Within r2SCAN+rVV10, the reaction AlMe3 → C3H8Al* + H* (by C-H scission; AlMe3 = trimethylaluminium) at a full inhibitor layer of aniline (bound by aniline → C6H6N* + ½ H2; 1.9 per nm²) on bare Ru(0001) slab (1.57 nm² cell) (remark: an unconfirmed saddle; other bonds change too) is found to have a q_Bader of the reacting C atom at the transition state of -0.48 e and a q_Bader of the reacting H atom at the transition state of -0.07 e.
The reaction Ru(EtCp)2 → C14H17Ru* + H* (by C-H scission; Ru(EtCp)2 = bis(ethylcyclopentadienyl)ruthenium) at a full inhibitor layer of ethanol (bound by EtOH → C2H5O* + ½ H2; 6.7 per nm²) on bare W(110) slab (1.48 nm² cell) was studied in r2SCAN+rVV10 (remark: an unconfirmed saddle), where its q_Bader of the reacting C atom at the transition state equals -0.23 e and its q_Bader of the reacting H atom at the transition state equals -0.19 e.